Formula	Symmetry	Method	Result
MnFeSe2	P-4m2, tetragonal	r2SCAN+rVV10	rms thermal displacement of Mn atoms parallel to c at 298 K 0.153 Å; rms thermal displacement of Mn atoms normal to the c axis at 298 K 0.102 Å; rms thermal displacement of Fe atoms parallel to c at 298 K 0.151 Å; rms thermal displacement of Fe atoms normal to the c axis at 298 K 0.102 Å; rms thermal displacement of Se atoms parallel to c at 298 K 0.125 Å; rms thermal displacement of Se atoms normal to the c axis at 298 K 0.117 Å
K2Co(H2P2O7)2·2H2O	P-1	r2SCAN+U	root-mean-square displacement of potassium atoms along a at 298 K 0.166 Å; r.m.s. amplitude of vibration of potassium parallel to the b axis at 298 K 0.163 Å; rms thermal displacement of K atoms parallel to c at 298 K 0.155 Å; root-mean-square displacement of cobalt atoms along a at 298 K 0.109 Å; r.m.s. amplitude of vibration of cobalt parallel to the b axis at 298 K 0.107 Å; rms thermal displacement of Co atoms parallel to c at 298 K 0.102 Å
RbSm2CuS4	Cmcm, orthorhombic	DFT-r2SCAN	root-mean-square displacement of copper atoms along a at 298 K 0.124 Å; r.m.s. amplitude of vibration of copper parallel to the b axis at 298 K 0.116 Å; rms thermal displacement of Cu atoms parallel to c at 298 K 0.103 Å; root-mean-square displacement of sulfur atoms along a at 298 K 0.086 Å; r.m.s. amplitude of vibration of sulfur parallel to the b axis at 298 K 0.095 Å; rms thermal displacement of S atoms parallel to c at 298 K 0.098 Å
SrNi2P2	I4/mmm, tetragonal	DFT-r2SCAN	rms thermal displacement of Sr atoms parallel to c at 298 K 0.094 Å; rms thermal displacement of Sr atoms normal to the c axis at 298 K 0.090 Å; rms thermal displacement of Ni atoms parallel to c at 298 K 0.106 Å; rms thermal displacement of Ni atoms normal to the c axis at 298 K 0.089 Å; rms thermal displacement of P atoms parallel to c at 298 K 0.102 Å; rms thermal displacement of P atoms normal to the c axis at 298 K 0.085 Å
Al2TeSe4	I4/m, tetragonal	r2SCAN+rVV10	rms thermal displacement of Al atoms parallel to c at 298 K 0.086 Å; rms thermal displacement of Al atoms normal to the c axis at 298 K 0.113 Å; rms thermal displacement of Te atoms parallel to c at 298 K 0.096 Å; rms thermal displacement of Te atoms normal to the c axis at 298 K 0.116 Å; rms thermal displacement of Se atoms parallel to c at 298 K 0.098 Å; rms thermal displacement of Se atoms normal to the c axis at 298 K 0.106 Å
Cu2C3S3	P-1, triclinic	DFT-r2SCAN	root-mean-square displacement of sulfur atoms along a at 298 K 0.145 Å; r.m.s. amplitude of vibration of sulfur parallel to the b axis at 298 K 0.104 Å; rms thermal displacement of S atoms parallel to c at 298 K 0.095 Å
NaLiBeF4	Pnma, orthorhombic	DFT-r2SCAN	root-mean-square displacement of beryllium atoms along a at 298 K 0.109 Å; r.m.s. amplitude of vibration of beryllium parallel to the b axis at 298 K 0.106 Å; rms thermal displacement of Be atoms parallel to c at 298 K 0.091 Å; root-mean-square displacement of fluorine atoms along a at 298 K 0.119 Å; r.m.s. amplitude of vibration of fluorine parallel to the b axis at 298 K 0.118 Å; rms thermal displacement of F atoms parallel to c at 298 K 0.107 Å
Sm3FeAlS7	P63, hexagonal	DFT-r2SCAN	rms thermal displacement of Sm atoms parallel to c at 298 K 0.095 Å; rms thermal displacement of Sm atoms normal to the c axis at 298 K 0.092 Å; rms thermal displacement of Fe atoms parallel to c at 298 K 0.096 Å; rms thermal displacement of Fe atoms normal to the c axis at 298 K 0.114 Å; rms thermal displacement of Al atoms parallel to c at 298 K 0.079 Å; rms thermal displacement of Al atoms normal to the c axis at 298 K 0.094 Å
Ba3Ag2Zn2P4	P-3m1, trigonal	r2SCAN+rVV10	rms thermal displacement of P atoms parallel to c at 298 K 0.108 Å; rms thermal displacement of P atoms normal to the c axis at 298 K 0.087 Å
Sr2YMn3O8	P4/mmm, tetragonal	r2SCAN+U	rms thermal displacement of O atoms parallel to c at 298 K 0.101 Å; rms thermal displacement of O atoms normal to the c axis at 298 K 0.083 Å
Ba3SeS2	Immm, orthorhombic	r2SCAN+rVV10	root-mean-square displacement of sulfur atoms along a at 298 K 0.106 Å; r.m.s. amplitude of vibration of sulfur parallel to the b axis at 298 K 0.110 Å; rms thermal displacement of S atoms parallel to c at 298 K 0.107 Å
Th2B2C3	Pnnm, orthorhombic	DFT-r2SCAN	root-mean-square displacement of carbon atoms along a at 298 K 0.073 Å; r.m.s. amplitude of vibration of carbon parallel to the b axis at 298 K 0.064 Å; rms thermal displacement of C atoms parallel to c at 298 K 0.084 Å
FeTa2S6	Cm, monoclinic	r2SCAN+rVV10	root-mean-square displacement of iron atoms along a at 298 K 0.067 Å; r.m.s. amplitude of vibration of iron parallel to the b axis at 298 K 0.069 Å; rms thermal displacement of Fe atoms parallel to c at 298 K 0.085 Å; root-mean-square displacement of tantalum atoms along a at 298 K 0.064 Å; r.m.s. amplitude of vibration of tantalum parallel to the b axis at 298 K 0.065 Å; rms thermal displacement of Ta atoms parallel to c at 298 K 0.093 Å
K4Y3SbSe8	R-3m, rhombohedral	r2SCAN+rVV10	rms thermal displacement of K atoms parallel to c at 298 K 0.117 Å; rms thermal displacement of K atoms normal to the c axis at 298 K 0.131 Å; rms thermal displacement of Y atoms parallel to c at 298 K 0.103 Å; rms thermal displacement of Y atoms normal to the c axis at 298 K 0.091 Å; rms thermal displacement of Sb atoms parallel to c at 298 K 0.109 Å; rms thermal displacement of Sb atoms normal to the c axis at 298 K 0.100 Å
Sr2(NO3)(OH)3	P-62m	DFT-r2SCAN	rms thermal displacement of O atoms parallel to c at 298 K 0.208 Å; rms thermal displacement of O atoms normal to the c axis at 298 K 0.120 Å
BaSr2CoO5	I4/mcm, tetragonal	r2SCAN+U	rms thermal displacement of O atoms parallel to c at 298 K 0.106 Å; rms thermal displacement of O atoms normal to the c axis at 298 K 0.107 Å
Ca3(BO3)P	P63/mmc	DFT-r2SCAN	rms thermal displacement of O atoms parallel to c at 298 K 0.108 Å; rms thermal displacement of O atoms normal to the c axis at 298 K 0.082 Å
CuMoO4-III	P-1	DFT-r2SCAN	root-mean-square displacement of oxygen atoms along a at 298 K 0.088 Å; r.m.s. amplitude of vibration of oxygen parallel to the b axis at 298 K 0.085 Å; rms thermal displacement of O atoms parallel to c at 298 K 0.098 Å
LaUO2Cl2	P4mm	r2SCAN+U	rms thermal displacement of Cl atoms parallel to c at 298 K 0.098 Å; rms thermal displacement of Cl atoms normal to the c axis at 298 K 0.114 Å
samarium triformate	R3m, rhombohedral	DFT-r2SCAN	rms thermal displacement of Sm atoms parallel to c at 298 K 0.071 Å; rms thermal displacement of Sm atoms normal to the c axis at 298 K 0.075 Å; rms thermal displacement of H atoms parallel to c at 298 K 0.117 Å; rms thermal displacement of H atoms normal to the c axis at 298 K 0.235 Å; rms thermal displacement of C atoms parallel to c at 298 K 0.087 Å; rms thermal displacement of C atoms normal to the c axis at 298 K 0.112 Å
Mn2InCr3Se8	R-3m	DFT-r2SCAN	rms thermal displacement of Mn atoms parallel to c at 298 K 0.101 Å; rms thermal displacement of Mn atoms normal to the c axis at 298 K 0.100 Å; rms thermal displacement of In atoms parallel to c at 298 K 0.090 Å; rms thermal displacement of In atoms normal to the c axis at 298 K 0.113 Å; rms thermal displacement of Cr atoms parallel to c at 298 K 0.088 Å; rms thermal displacement of Cr atoms normal to the c axis at 298 K 0.085 Å
Pb8MnSi6O21	R-3c	r2SCAN+U	rms thermal displacement of Pb atoms parallel to c at 298 K 0.106 Å; rms thermal displacement of Pb atoms normal to the c axis at 298 K 0.104 Å; rms thermal displacement of Mn atoms parallel to c at 298 K 0.085 Å; rms thermal displacement of Mn atoms normal to the c axis at 298 K 0.091 Å; rms thermal displacement of Si atoms parallel to c at 298 K 0.077 Å; rms thermal displacement of Si atoms normal to the c axis at 298 K 0.084 Å
Sr2LaCu2GaO7	Ima2, orthorhombic	DFT-r2SCAN	root-mean-square displacement of strontium atoms along a at 298 K 0.076 Å; r.m.s. amplitude of vibration of strontium parallel to the b axis at 298 K 0.093 Å; rms thermal displacement of Sr atoms parallel to c at 298 K 0.093 Å; root-mean-square displacement of lanthanum atoms along a at 298 K 0.070 Å; r.m.s. amplitude of vibration of lanthanum parallel to the b axis at 298 K 0.066 Å; rms thermal displacement of La atoms parallel to c at 298 K 0.065 Å
Sr8V6O19	C2, monoclinic	r2SCAN+U	root-mean-square displacement of oxygen atoms along a at 298 K 0.087 Å; r.m.s. amplitude of vibration of oxygen parallel to the b axis at 298 K 0.093 Å; rms thermal displacement of O atoms parallel to c at 298 K 0.087 Å